Simulation summary

The (101) surface of LuPb2 (I4/mmm) (14.5 Å film) was studied in GGA-PBEsol, where its work function Φ equals 3.9 eV. Within MS0, F substituting for O (site 3 of 4) in Li2CrO4 (R-3) (1 in 24) is found to have a total spin moment per cell of 0.999 μB and a largest local spin magnetic moment μ$_{spin}$ of 0.888 μB. Within GGA-PBEsol, O substituting for Cl in Rb2AgCoCl6 (Fm-3m) (1 in 24) (remark: doubtful) is found to have a substitution energy of 0.7 eV. Within HSE, the (100) face of Sn$_2$Ge$_3$C (Imm2) (9.7 Å slab) is found to have an electron affinity (EA) of 4.3 eV.